{"formula": "Mo(110)-(2×1) with 0.5 ML of O in threefold hollow sites", "case": "surface Mo atom (bonded to 2 O and 10 Mo, and to Cl of the adsorbate; 1.1 Å below the adsorbate-free surface's top heavy atom) beside reacted SiMe3Cl (split into C3H9Si (on O) and Cl (on Mo)), coverage 0.89 per nm²", "xc": "r2SCAN ΔSCF on r2SCAN+rVV10 geometries", "remark": "its lab check passed, but had no case like this; other products may be lower", "core-level Mo 3d5/2 binding energy (from the Fermi level, calibrated to one measured line) [eV]": 228.30, "core-level Mo 3d5/2 binding-energy shift (relative to the substrate's own line) [eV]": 0.41, "initial-state part of the Mo 3d5/2 shift (relative to the substrate's own line) [eV]": 0.54, "final-state (screening) part of the Mo 3d5/2 shift (relative to the substrate's own line) [eV]": -0.13}
{"formula": "OH-terminated amorphous Al2O3 (7.2 OH nm⁻²)", "case": "Mo atom (bonded to 4 N) of intact adsorbed Mo(NMe2)4, coverage 0.90 per nm²", "xc": "r2SCAN ΔSCF on r2SCAN+rVV10 geometries", "remark": "its lab check passed, but had no case like this; one small patch, and a learned potential made the glass; the surface is metastable, as it has a lower form; its calibration, in a metal, may not carry over; at best metastable, as a reacted form is lower; less sure for a transition metal in a compound", "core-level Mo 3d5/2 binding energy (from the vacuum level of the adsorbate-free surface, calibrated to one measured line) [eV]": 234.38}
{"formula": "(2×1)-reconstructed Si(100) surface with one Si–OH and one Si–H per dimer, all Si–OH on the same side of the row", "case": "Mo atom (bonded to 2 O and 2 Cl, and to O of the surface) of intact adsorbed MoO2Cl2, coverage 0.85 per nm²", "xc": "PBEsol ΔSCF on r2SCAN+rVV10 geometries", "remark": "its lab check passed, but had no case like this; its calibration, in a metal, may not carry over; at best metastable, as a reacted form is lower; less sure, as electrons probably drifted into a level that the hole pulls down; functionals disagree widely; less sure for a transition metal in a compound", "core-level Mo 3d5/2 binding energy (from the vacuum level of the adsorbate-free surface, calibrated to one measured line) [eV]": 235.45}
{"formula": "OH-terminated amorphous HfO2 (6.7 OH nm⁻²)", "case": "Mo atom (bonded to 6 F, and to O of the surface) of intact adsorbed MoF6, coverage 0.84 per nm²", "xc": "r2SCAN ΔSCF on r2SCAN+rVV10 geometries", "remark": "its lab check passed, but had no case like this; one small patch, and a learned potential made the glass; partly dissociated, with a bond stretched by over 18%; its calibration, in a metal, may not carry over; a bond of the surface opens; less sure, as electrons probably drifted into a level that the hole pulls down; functionals disagree widely; less sure for a transition metal in a compound", "core-level Mo 3d5/2 binding energy (from the vacuum level of the adsorbate-free surface, calibrated to one measured line) [eV]": 238.97}
{"formula": "Mo(110)/a-Al2O3/Mo(110) (+6.2 O/nm²)", "case": "Mo atom (bonded to 2 O at 2.06 to 2.21 Å and 8 Mo at 2.61 to 3.29 Å; in the electrode's outer plane) in a stack", "xc": "LAK ΔSCF on r2SCAN geometries", "remark": "atoms' shifts narrowly missed their lab check; one small model of the interface; the stack has a lower, rebuilt form", "core-level Mo 3d5/2 binding energy (from the Fermi level, calibrated to one measured line) [eV]": 228.37, "core-level Mo 3d binding-energy shift (relative to the mean line inside the electrode) [eV]": 0.25}
{"formula": "bare RuAl (110) substrate", "case": "Mo atom (in Cl2MoO2; bonded to 2 O and 2 Cl, and to 2 Ru of the surface) of reacted MoO2Cl2 (split into Cl2MoO (on Al and Ru) and O (on Al and Ru)), coverage 1.00 per nm²", "xc": "r2SCAN ΔSCF on r2SCAN+rVV10 geometries", "remark": "its lab check passed, but had no case like this; its calibration, in a metal, may not carry over; other products may be lower; less sure for a transition metal in a compound", "core-level Mo 3d5/2 binding energy (from the Fermi level, calibrated to one measured line) [eV]": 229.34}
{"formula": "low-cristobalite SiO2 (101) facet terminated by single silanols at 4.9/nm²", "case": "Mo atom (in CH3Cl3Mo; bonded to C and 3 Cl, and to O of the surface) of the adsorbed product of the step O-MoCl4* + AlMe3 → O-MoMeCl3* + AlMe2Cl (earlier: MoCl5 binds at O-H and loses Cl as HCl), coverage 0.61 per nm²", "xc": "HSE06 ΔSCF on r2SCAN+rVV10 geometries", "remark": "its lab check passed, but had no case like this; its calibration, in a metal, may not carry over; the product may have lower forms; about the mean of a spin-split line; functionals disagree widely; less sure for a transition metal in a compound", "core-level Mo 3d5/2 binding energy (from the vacuum level of the adsorbate-free surface, calibrated to one measured line) [eV]": 238.65}
{"formula": "W(110) (clean surface)", "case": "Mo atom (in Cl3Mo; bonded to 3 Cl, and to 4 W of the surface) of the adsorbed product of the step MoCl4* → MoCl3* + Cl* (earlier: MoCl5 dissociates at its bond to Cl), coverage 0.88 per nm²", "xc": "RPBE ΔSCF on r2SCAN+rVV10 geometries", "remark": "its lab check passed, but had no case like this; its calibration, in a metal, may not carry over; the product may have lower forms; less sure for a transition metal in a compound", "core-level Mo 3d5/2 binding energy (from the Fermi level, calibrated to one measured line) [eV]": 227.57}
{"formula": "bare AlN (10-10) substrate", "case": "Mo atom (bonded to 2 O and 2 Cl, and to N of the surface) of intact adsorbed MoO2Cl2, coverage 1.08 per nm²", "xc": "PBEsol ΔSCF on r2SCAN+rVV10 geometries", "remark": "its lab check passed, but had no case like this; partly dissociated, with a bond stretched by over 18%; its calibration, in a metal, may not carry over; at best metastable, as a reacted form is lower; less sure, as electrons probably drifted into a level that the hole pulls down; functionals disagree widely; less sure for a transition metal in a compound", "core-level Mo 3d5/2 binding energy (from the vacuum level of the adsorbate-free surface, calibrated to one measured line) [eV]": 236.52}
{"formula": "(2×2)-O/Ru(0001) (0.25 ML, hcp hollow)", "case": "Mo atom (in C6H6Mo; bonded to 6 C, and to O and 3 Ru of the surface) of reacted Mo(C6H6)2 (split into C6H6Mo (on O and Ru) and C6H6 (with no bond to the surface)), coverage 0.99 per nm²", "xc": "RPBE ΔSCF on r2SCAN+rVV10 geometries", "remark": "its lab check passed, but had no case like this; its calibration, in a metal, may not carry over; other products may be lower; less sure for a transition metal in a compound", "core-level Mo 3d5/2 binding energy (from the Fermi level, calibrated to one measured line) [eV]": 228.00}